Computed values

1. trisilylamine adsorbed on bare GaN(10-10), coverage 1.01 per nm², intact: r2SCAN+rVV10 (remark: at best metastable, as a reacted form is lower in r2SCAN+rVV10) shortest H-Ga bond length between adsorbate and surface 1.95 angstrom, maximum adsorption-induced Si–H bond length change 0.033 angstrom